Computed values

Mo substituting for Ni at the Σ3 (112)[1-10] symmetric tilt grain boundary in CsCl-type NiAl, 1.24 solute atoms per nm²
functional: DFT (r2SCAN)
remark: not checked against measurements
energy of segregation from the same kind of site in bulk NiAl to the most stable site (negative if bound): -0.32 eV